Calculated properties

[r2SCAN ΔSCF on r2SCAN+rVV10 geometries] silanol-terminated SiO2 (α-cristobalite, (101) face) with 4.9 single ≡Si–OH sites per nm², surface O atom (bonded to Si, and to Cr of the adsorbate; 0.4 Å below the adsorbate-free surface's top heavy atom) beside the adsorbed product of the step O-H* + CrO2Cl2 → O-CrO2Cl* + HCl, 0.61 nm⁻² coverage (remark: its lab check passed, but had no case like this; the product may have lower forms): initial-state contribution to the substrate-referenced oxygen 1s binding-energy shift = 1.28 eV
[r2SCAN ΔSCF on r2SCAN+rVV10 geometries] hydroxylated hexagonal La2O3(0001), with 10.0 OH per nm², surface O atom (bonded to H and 3 La; 0.3 Å below the adsorbate-free surface's top heavy atom; one of 2 alike) beside reacted SiCl4 (split into Cl3Si (on O) and Cl (on La)), coverage 0.83 per nm² (remark: its lab check passed, but had no case like this; one of several forms of this termination; the surface is metastable, as it has a lower form; the substrate's O line converged slowly; other products may be lower): initial-state contribution to the substrate-referenced oxygen 1s binding-energy shift = 0.71 eV